Simulation summary

compound, space group, theory, share of the lattice thermal conductivity that is tunnelling between modes at 300 K by the Boltzmann equation in r2SCAN [%], ratio of the best direction's lattice thermal conductivity to the worst's at 300 K by the Boltzmann equation in r2SCAN, lattice thermal conductivity in its worst direction at 300 K by the Boltzmann equation in r2SCAN [W/(m K)], "mean width of the phonons, as a share of their frequency, at 300 K by the Boltzmann equation in r2SCAN [%]", mean lattice thermal conductivity at 300 K by the Boltzmann equation in r2SCAN [W/(m K)], mean lattice thermal conductivity in r2SCAN at 300 K in grains of 20 nm [W/(m K)]
Ga4GeSb2Te, I-42m, Boltzmann equation in r²SCAN, 0.77, 1.08, 12.41, 0.72, 13.05, 2.77